- chalcopyrite CdSiAs2 (I-42d): rVV10 formation energy from the elements -0.1 eV per atom [experiment: formation enthalpy -74.5 kJ/mol, or -0.193 eV/atom]
- cubic perovskite RbCoF<sub>3</sub>: r2SCAN+rVV10 formation energy from the elements -2.6 eV per atom
- Cs<sub>2</sub>CuNbSe<sub>4</sub> (Fddd): HSEsol formation energy from the elements -1.1 eV per atom
- tetragonal BiOBr (P4/nmm): optB86b-vdW formation energy from the elements -1.2 eV per atom [experiment: formation enthalpy -297 kJ/mol]
- Ni4B3 (Pnma): MACE-MPA-0 (a learned potential that was trained on PBE), at its own relaxed structure and not DFT's formation energy from the elements -0.3 eV per atom [experiment: formation enthalpy -179.1 kJ/mol, or -0.2652 eV/atom (orthorhombic, 298 K)]
- wurtzite CdS (P63mc): LAK formation energy from the elements -0.9 eV per atom [experiment: formation enthalpy -161.9 kJ/mol (hexagonal)]
- CoPS<sub>3</sub> (C2/m): r2SCAN0 formation energy from the elements -0.7 eV per atom
- Bi<sub>6</sub>Cu<sub>3</sub>S<sub>10</sub>I (Pnma): vdW-DF2 (remark: it relaxed far from the starting structure) formation energy from the elements -0.4 eV per atom
- sulvanite Cu<sub>3</sub>VS<sub>4</sub>: r2SCAN-L formation energy from the elements -0.7 eV per atom
- tarapacaite (K<sub>2</sub>CrO<sub>4</sub>): LAK formation energy from the elements -2.2 eV per atom [experiment: formation enthalpy -1403.7 kJ/mol (298 K)]
- BaGa<sub>2</sub>Si<sub>2</sub>O<sub>8</sub> (C2/c): r2SCAN0 formation energy from the elements -2.9 eV per atom
- full-Heusler Rh<sub>2</sub>MnGe: vdW-DF3-opt2 formation energy from the elements -0.4 eV per atom